DFT results

a-In-Zn-O (cation ratio In:Zn = 1:3), O atom (bonded to 1 In and 3 Zn; 3.71 Å from the defect) at an O vacancy (charge 0; the missing O was bonded to 2 In and 2 Zn; nearest metals In at 1.4 Å, Zn at 2.1 Å, In at 2.7 Å, Zn at 3.2 Å and Zn at 3.3 Å); r2SCAN (remark: not checked against measurements; a learned potential made the glass; includes a lasting rearrangement of the glass; with the core hole its sign may differ); initial-state O 1s binding-energy shift (relative to its element's mean in the defect-free film) 0.29 eV; initial-state O 1s binding-energy shift (relative to the same atom without the defect) 0.23 eV
low-density a-InGaZnO4 model with ρ = 5.24 g·cm⁻³, O atom (bonded to 2 In and 1 Ga; 2.64 Å from the defect) at interstitial H (charge -1; as H on metal; nearest metals Zn at 1.8 Å, In at 1.9 Å, In at 2.8 Å, Ga at 2.8 Å and In at 3.1 Å); r2SCAN (remark: not checked against measurements; a learned potential made the glass; usually not the lowest form at this charge; without the cell's charged background, about 0.2 eV higher per unit of positive charge; with the core hole its sign may differ); initial-state O 1s binding-energy shift (relative to its element's mean in the defect-free film) -0.15 eV; initial-state O 1s binding-energy shift (relative to the same atom without the defect) 0.03 eV
non-crystalline In–Ga–Zn oxide with [In]:[Ga]:[Zn] = 2:2:1, O atom (bonded to 1 In and 2 Ga; 3.94 Å from the defect) at interstitial H (charge -1; as a hydroxyl; nearest metals Ga at 2.3 Å, In at 2.4 Å, In at 2.4 Å, Zn at 2.5 Å and Ga at 2.5 Å); r2SCAN (remark: not checked against measurements; a learned potential made the glass; it may ionize in a larger cell; metals trap two of the electrons, and in HSE06 such forms are almost never as stable as charge +1; without the cell's charged background, about 0.2 eV higher per unit of positive charge; with the core hole its sign may differ); initial-state O 1s binding-energy shift (relative to its element's mean in the defect-free film) 0.06 eV; initial-state O 1s binding-energy shift (relative to the same atom without the defect) 0.10 eV
non-crystalline In–Ga–Zn oxide with [In]:[Ga]:[Zn] = 1:2:1, O atom (neighbours Ga at 1.79 Å (which has 4 O), Zn at 1.92 Å (4 O), In at 2.13 Å (5 O); 2.84 Å from the defect) at an O vacancy holding one H (charge +1; as H on metal; the missing O was bonded to 2 In and 1 Ga; nearest metals In at 2.0 Å, In at 2.1 Å, Ga at 3.0 Å, In at 3.3 Å and Zn at 3.3 Å); r2SCAN (remark: not checked against measurements; a learned potential made the glass; without the cell's charged background, about 0.2 eV higher per unit of positive charge; with the core hole its sign may differ); initial-state O 1s binding-energy shift (relative to its element's mean in the defect-free film) 0.25 eV; initial-state O 1s binding-energy shift (relative to the same atom without the defect) 0.76 eV
non-crystalline In–Ga–Zn oxide with [In]:[Ga]:[Zn] = 3:1:2, O atom (bonded to 2 In and 2 Zn; 3.52 Å from the defect) at interstitial H (charge -1; as a hydroxyl; nearest metals Ga at 2.4 Å, In at 2.6 Å, In at 2.7 Å, Zn at 3.3 Å and In at 3.6 Å); r2SCAN (remark: not checked against measurements; a learned potential made the glass; it may ionize in a larger cell; metals trap two of the electrons, and in HSE06 such forms are almost never as stable as charge +1; without the cell's charged background, about 0.2 eV higher per unit of positive charge; with the core hole its sign may differ); initial-state O 1s binding-energy shift (relative to its element's mean in the defect-free film) -0.20 eV; initial-state O 1s binding-energy shift (relative to the same atom without the defect) 0.02 eV
amorphous In-Ga oxide (In:Ga = 2:1), O atom (bonded to 2 In and 1 Ga; to 2 In and 2 Ga without the defect; 2.58 Å from the defect) at an O vacancy (charge +2; the missing O was bonded to 2 In and 2 Ga; nearest metals Ga at 2.2 Å, In at 2.6 Å, In at 2.7 Å, Ga at 2.7 Å and Ga at 3.4 Å); r2SCAN (remark: not checked against measurements; a learned potential made the glass; without the cell's charged background, about 0.2 eV higher per unit of positive charge; with the core hole its sign may differ); initial-state O 1s binding-energy shift (relative to its element's mean in the defect-free film) 0.46 eV; initial-state O 1s binding-energy shift (relative to the same atom without the defect) 0.09 eV
non-crystalline In–Ga–Zn oxide with [In]:[Ga]:[Zn] = 1:3:2, O atom (bonded to 1 Ga and 2 Zn; 3.70 Å from the defect) at an O vacancy holding one H (charge +1; as H on metal; the missing O was bonded to 2 Ga and 1 Zn; nearest metals Ga at 1.7 Å, Zn at 1.9 Å, Ga at 2.1 Å, Ga at 2.9 Å and In at 3.5 Å); r2SCAN (remark: not checked against measurements; a learned potential made the glass; without the cell's charged background, about 0.2 eV higher per unit of positive charge; with the core hole its sign may differ); initial-state O 1s binding-energy shift (relative to its element's mean in the defect-free film) -0.33 eV; initial-state O 1s binding-energy shift (relative to the same atom without the defect) 0.09 eV
amorphous In-Ga-Zn oxide (In:Ga:Zn = 3:1:1), O atom (bonded to 3 In and 1 Zn; 3.28 Å from the defect) at interstitial H (charge +1; as a hydroxyl; nearest metals In at 2.5 Å, Zn at 2.6 Å, In at 2.8 Å, In at 2.8 Å and Zn at 2.8 Å); r2SCAN (remark: not checked against measurements; a learned potential made the glass; includes a lasting rearrangement of the glass; without the cell's charged background, about 0.2 eV higher per unit of positive charge; with the core hole its sign may differ); initial-state O 1s binding-energy shift (relative to its element's mean in the defect-free film) -0.02 eV; initial-state O 1s binding-energy shift (relative to the same atom without the defect) 0.08 eV